DFT results

1. TaN in P-62m, (10-10) facet, 7.4 Å slab: revPBE (remark: doubtful: it includes the strain energy of another functional's geometry) surface energy γ 2.6 J/m²
2. Hf3CN2 in Immm, (010) facet, 9.1 Å slab: PBE surface energy γ 1.5 J/m²
3. L10 CoPt, (110) facet, 7.5 Å slab: PBEsol surface energy γ 2.6 J/m²
4. silver subfluoride (Ag2F) in P-3m1, (11-20) surface, 6.1 Å film: MACE-MPA-0 (machine-learned potential) surface energy γ 0.6 J/m²
5. α-Ti, (10-10) facet, 5.0 Å slab: MEAM (force field) surface energy γ 2.3 J/m² [measured: Ti (P63/mmc): mean surface energy = 1.7 J/m²]
6. VTaC2 in R-3m, (11-20) surface, 7.7 Å film: PET-MAD-S 1.6 (machine-learned potential) surface energy γ 3.6 J/m²
7. Zn2SnO4 in Pbam, (010) surface, 14.6 Å film: r2SCAN surface energy γ 0.6 J/m²
8. Ta2AsP in Imm2, (100) facet, 10.1 Å slab: PET-MAD-S 1.6 (machine-learned potential) surface energy γ 2.5 J/m²